Simulation summary

PBEsol gives Ta5Bi (Cmmm) (keeping the Zr5Bi lattice) a density of states within about 0.2 eV of the Fermi level of 1.076 states/eV per atom.
SevenNet-l3i5 (machine-learned potential) predicts that LiBSe2 (I-42d) has an elastic constant C44 of 29.26 GPa, a Poisson's ratio (Hill average) of 0.280, a longitudinal speed of sound in a polycrystal of 4.287 km/s, a transverse speed of sound in a polycrystal of 2.371 km/s and an elastic Debye temperature of 298.9 K.
HSE06 gives Ni7Ge (P-6m2) (+3.6% biaxial strain in the (0001) plane) (remark: doubtful: the cell isn't fully relaxed) a density of states within about 0.2 eV of the Fermi level of 0.334 states/eV per atom, a spin polarisation near the Fermi level of -41.62 %, a largest spin moment on one atom of 1.018 μB, an energy relative to the unstrained cell of 104.7 meV/atom and a mean in-plane stress, positive in tension of 8.086 GPa.
PBEsol gives CuBiO2 (P21/m) (-2.25% biaxial strain in the (001) plane) (remark: without LO-TO splitting) a highest zone-center phonon of 652 cm⁻¹.
WC gives In7Sn5 (Pmm2) (remark: doubtful) a density of states within about 0.4 eV of the Fermi level of 0.449 states/eV per atom.
r2SCAN predicts that Cu2Sc2Se2TeS (P1) has a formation energy of -1.2 eV per atom.
r2SCAN predicts that Hf2ZrS4Te2 (P3m1) has a theoretical band gap of 0.0 eV.
vdW-DF-C09 gives SnSe (P21/m) (-2% uniaxial strain along [100]) an electron effective mass of 0.21 electron masses.
PBEsol gives FeNi9Cu2 (P4/mmm) (-2.4% uniaxial strain along [001]) a density of states within about 0.4 eV of the Fermi level of 1.180 states/eV per atom, a spin polarisation near the Fermi level of -49.00 %, a largest spin moment on one atom of 2.710 μB, an energy relative to the unstrained cell of 2.810 meV/atom and a uniaxial stress, positive in tension of -3.451 GPa.
rVV10 predicts that YPt5 (Cm) has a density of states within about 0.4 eV of the Fermi level of 0.840 states/eV per atom.
rVV10 gives Ti2ZrMoS8 (P2/m) ([100] axis strained uniaxially by -1.5%) a magnetic moment of 0.1 μB per atom.
vdW-DF gives Ti2CuAl (P21/m) ([100] axis strained uniaxially by -2.4%) a theoretical band gap of 0.0 eV.
PBEsol gives Na2BePbP2 (P3m1) a theoretical band gap of 0.2 eV.
PET-OMAD-S (machine-learned potential) gives InAlPSb (Pmc21) a bulk modulus of 58 GPa.
PBEsol predicts that UIr2Ge2 (I4/mmm) (+1% isotropic strain within the (001) plane) (remark: not the ground state) has a lattice constant a of 4.104 Å, a lattice constant c of 10.25 Å, a density of 14.77 g/cm³, a mean distance to the nearest neighbour of 2.577 Å, a shortest distance from Ge to its first shell of neighbours of 2.412 Å and a longest distance from Ge to its first shell of neighbours of 2.460 Å.
BEEF-vdW predicts that La3LuBiSb3 (Amm2) (+0.75% isotropic strain within the (001) plane) has a theoretical band gap of 0.0 eV.